According to DD-RSH-CAM, Ca incorporated on the C sublattice (CaC) in 4H-SiC (Wyckoff 2b site, 4-fold coordinated by Si, mean neighbour distance 1.88 Å) (remark: a charge may not be stable) has a zero phonon line (hole capture at charge +1) of 1.78 eV, a relaxation energy (hole capture at charge +1) of 0.35 eV, a mean phonon energy (hole capture at charge +1) of 74 meV, a lower bound on the Huang Rhys factor (hole capture at charge +1) of 4.7, a classical barrier to nonradiative capture (hole capture at charge +1) of 1.48 eV and an emission peak if radiative (hole capture at charge +1) of 1.43 eV.

At the r2SCAN with HSE06 band edges level, interstitial B (B_i) in Ga1 N1 (remark: a lower state may be missing; a charge may not be stable) shows a zero phonon line (hole capture at charge 0) of 2.87 eV, a relaxation energy (hole capture at charge 0) of 1.18 eV, a mean phonon energy (hole capture at charge 0) of 73 meV, a lower bound on the Huang Rhys factor (hole capture at charge 0) of 16.1, a classical barrier to nonradiative capture (hole capture at charge 0) of 0.60 eV and an emission width at 300 K (hole capture at charge 0) of 0.73 eV.

At the r2SCAN with HSE06 band edges level, interstitial Ag (Ag_i) in O2 Zr1 (space group P4_2/nmc, No. 137) (remark: a lower state may be missing; a charge may not be stable) shows a zero phonon line (electron capture at charge +2) of 4.19 eV, a relaxation energy (electron capture at charge +2) of 1.09 eV, a mean phonon energy (electron capture at charge +2) of 55 meV, a lower bound on the Huang Rhys factor (electron capture at charge +2) of 19.8, a classical barrier to nonradiative capture (electron capture at charge +2) of 2.21 eV and an emission width at 300 K (electron capture at charge +2) of 0.65 eV.

At the DD-RSH-CAM level, Gd incorporated on the Hf sublattice (GdHf) in Hf1 O4 Zr1 (space group Cmmm, No. 65) (remark: a lower state may be missing; this method missed its lab check on levels) shows a zero phonon line (electron capture at charge 0) of 5.11 eV, a relaxation energy (electron capture at charge 0) of 1.60 eV, a mean phonon energy (electron capture at charge 0) of 48 meV, a lower bound on the Huang Rhys factor (electron capture at charge 0) of 33.4, a classical barrier to nonradiative capture (electron capture at charge 0) of 1.92 eV and an emission peak if radiative (electron capture at charge 0) of 3.51 eV.